{"formula": "amorphous In-Zn mixed oxide with a molar In-to-Zn ratio of 1:2", "case": "In atom (bonded to 5 O at 2.09 to 2.26 Å), defect-free, quenched sample 7", "xc": "r²SCAN with semicore states", "remark": "such values missed their lab check, which had only other elements; a learned potential made the glass", "¹¹⁵In quadrupolar coupling constant C_Q [MHz]": -105}
{"formula": "OH/H-terminated GaAs(110) (one OH on each surface Ga, one H on each surface As)", "case": "band of the Ga-O stretch of OH bonded to Ga (6 modes per cell), 1.4 nm² cell", "xc": "rev-vdW-DF2", "mean length of the bonds involved in the stretch [Å]": 1.837}
{"formula": "polar orthorhombic ZrO2 (space group Pca2_1) with 3.12% of the cations replaced by La and 3.12% by V", "case": "stress-free, one quasi-random Zr30LaVO64 cell, uniform polarization reversal through the tetragonal structure", "xc": "DFT (LDA)", "remark": "not checked against measurements", "ferroelectric switching barrier [meV per formula unit]": 20.5, "relative energy of the reversed state (initial state = 0, dopants not redistributed) [meV per formula unit]": -9.2, "½ΔP on switching, c-axis component [μC/cm2]": 51.4}
{"formula": "pristine monoclinic WO3(001) slab after swapping 0.9 O atoms per nm² for 2 F atoms each", "case": "1.08 nm² cell", "xc": "HSE06//r²SCAN+rVV10", "valence band maximum of the slab's upper half relative to vacuum [eV]": -9.29, "LUMO level of the upper half of the slab relative to vacuum [eV]": -6.83}
{"formula": "trifluoroacetylacetone (enol) adsorbed on bare C54-TiSi2(001)", "case": "coverage 0.64 per nm², intact", "xc": "r²SCAN+rVV10", "remark": "not checked against measurements; the thin slab distorts; the surface is metastable, as it has a lower form", "energy of adsorption, negative when adsorption is favorable [eV]": -3.04}
{"formula": "amorphous In-Ga-Zn-O (In:Ga:Zn = 2:3:1)", "case": "Ga atom (bonded to 4 O; 3.28 Å from the defect) at interstitial H (charge +1; as a hydroxyl; nearest metals In at 2.5 Å, In at 2.6 Å, In at 2.8 Å, In at 2.9 Å and Ga at 3.1 Å)", "xc": "DFT-r2SCAN", "remark": "such values missed their lab check; a learned potential made the glass", "gallium-71 quadrupolar coupling C_Q [MHz]": -29.9, "η (EFG)": 0.42}
{"formula": "hydroxyl-covered wurtzite-type ZnO(0001) bearing 5.6 bridge-bonded OH groups per square nanometer", "case": "surface Zn atom (bonded to 4 O; 1.3 Å below the adsorbate-free surface's top heavy atom; one of 3 alike) beside intact adsorbed Hf(NMe2)4, coverage 0.92 per nm²", "xc": "r²SCAN ΔSCF on r²SCAN+rVV10 geometries", "remark": "its lab check passed, but had no case like this; the slab has an unscreened polarization field; the slab's own field lowers the top's lines by roughly 0.2 eV against the substrate's; its calibration, in a metal, may not carry over; a bond of the surface opens; less sure, as electrons probably drifted into a level that the hole pulls down", "binding energy Eb of the zinc 2p3/2 level with respect to the vacuum level of the surface without adsorbates (calibrated to one measured line) [eV]": 1024.55}
{"formula": "amorphous In-Zn mixed oxide with a molar In-to-Zn ratio of 1:5", "case": "O atom (bonded to 4 Zn; 3.31 Å from the defect) at an O vacancy (charge 0; the missing O was bonded to 1 In and 3 Zn; nearest metals In at 2.1 Å, Zn at 2.2 Å, Zn at 2.5 Å, Zn at 2.7 Å and Zn at 3.1 Å)", "xc": "HSE06 on r²SCAN geometries", "remark": "such values missed their lab check; a learned potential made the glass; it may ionize in a larger cell; the sign means little, as η is near 1", "oxygen-17 quadrupolar coupling C_Q [MHz]": -2.69}